First-principles data

compound; space group; theory; remark; top zone-centre optical mode [cm⁻¹]; measured
lonsdaleite (carbon); P6₃/mmc; DFT-LDA; without LO-TO splitting; 1336; C (diamond, Fd-3m): highest zone-centre phonon 1332 cm⁻¹ (single crystal, Raman)